Calculated properties

Sr2CuO2I2 in I4/mmm | HSE | computed direct band gap 2.36 eV | bandgap calculated with spin–orbit coupling (SOC) 2.25 eV
Gd3Ga5O12 in Ia-3d, no. 230 | HSE | computed direct band gap 5.17 eV; vs experimental value: band gap = 5.7 eV (garnet, 298 K)
ZnNiMnO(PO4)2 in Pnma, no. 62 | HSE | computed direct band gap 2.66 eV
FeIn2Te3Se in P1, no. 1 | r²SCAN+rVV10 | computed direct band gap 0.77 eV | bandgap calculated with spin–orbit coupling (SOC) 0.49 eV
BiGa2BO6 in C2/c | HSE | computed direct band gap 4.38 eV | bandgap calculated with spin–orbit coupling (SOC) 3.91 eV | computed smallest same-k valence-to-conduction gap with SOC 3.91 eV
Cs4RbBr5 in Immm | HSE | computed direct band gap 5.53 eV | bandgap calculated with spin–orbit coupling (SOC) 5.36 eV | computed smallest same-k valence-to-conduction gap with SOC 5.36 eV
Ac2RuO5 in I4/m, no. 87 | HSE | computed direct band gap 2.49 eV
Sr6(BP4O16)(PO4) in I-4c2, no. 120 | HSE | computed direct band gap 6.61 eV | bandgap calculated with spin–orbit coupling (SOC) 6.59 eV
KZrCl14 in P1 | HSE | computed direct band gap 1.61 eV
C15H14BrCuN3O2 in P-1, no. 2 | HSE | computed direct band gap 3.38 eV
AlSe in R-3m, no. 166 | HSE | computed direct band gap 2.79 eV | bandgap calculated with spin–orbit coupling (SOC) 1.81 eV
Sr(ClO2)2 in Ccce, no. 68 | HSE | computed direct band gap 4.10 eV | bandgap calculated with spin–orbit coupling (SOC) 4.05 eV
Mg3MnN3 in P63/mmc | HSE | computed direct band gap 1.66 eV
Ag2PdF6 in P-31m, no. 162 | HSE | computed direct band gap 2.31 eV | bandgap calculated with spin–orbit coupling (SOC) 2.25 eV
CoInTiS3 in P2_1/m, no. 11 | HSE | computed direct band gap 1.18 eV
Sc(NH3)Cl3 in P-1, no. 2 | HSE | computed direct band gap 5.30 eV | bandgap calculated with spin–orbit coupling (SOC) 5.28 eV
C17H17N3O2 in P-1, no. 2 | r²SCAN+rVV10 | computed direct band gap 1.27 eV
Y4Zr3O12 in P1, no. 1 | HSE | computed direct band gap 6.03 eV | bandgap calculated with spin–orbit coupling (SOC) 5.93 eV
Ga2NpF6 in P-3m1 | HSE | computed direct band gap 1.84 eV
NaYbS2 in R-3m | HSE | computed direct band gap 2.24 eV
C16H12F2N2O in P-1, no. 2 | HSE | computed direct band gap 2.96 eV | bandgap calculated with spin–orbit coupling (SOC) 2.89 eV
YAg3Sc2Te6 in C2/m | HSE | computed direct band gap 1.58 eV | bandgap calculated with spin–orbit coupling (SOC) 0.90 eV | computed smallest same-k valence-to-conduction gap with SOC 1.48 eV
BaTi(AsO4)2 in P-3 | r²SCAN | computed direct band gap 3.46 eV
RbPb2NpBr8 in P2/m | HSE | computed direct band gap 3.04 eV